Simulation summary

According to TASK, a 2D sheet of AsClSe has an ionization energy of 6.01 eV. According to r²SCAN, monoclinic Br3ClFrK2Rb (Pm) (remark: doubtful) has an orientationally averaged effective hole mass (harmonic average) of 2.816 m0. According to HSE06, the point defect Ru_Sn^0 in tetragonal Ru2SnZr (P4/mmm) (periodic cell with 32 atoms) has a theoretical HOMO-LUMO gap of 0.000 eV. According to HSEsol, the (10-10) face of hexagonal Ge2Mn3SiZr3 (P-62m) (17.0 Å thick film) has a DOS near EF (about ±0.2 eV) of 0.274 states/eV per atom, a spin polarization near the Fermi level of -6.94 % and a maximum spin magnetic moment on a single atom of 3.780 μB. According to PBEsol, the (010) surface of YHf5N6 (C2/m) (9.6 Å film) has a DOS near EF (about ±0.2 eV) of 0.393 states/eV per atom. At the HSE06 level, a vanadium atom occupying a Cu lattice site in hexagonal delafossite CuO2Y (1 out of 8) (remark: doubtful: it includes the strain energy of another functional's geometry) shows a substitutional energy of -0.39 eV. At the HSE06 level, tetragonal AlCo2U2 (P4/mbm) shows a theoretical band gap of 0.00 eV. At the r2SCAN+rVV10 level, a 2D sheet of orthorhombic BiNiZr (Cmcm) (1 layer thick) shows a workfunction of 4.25 eV.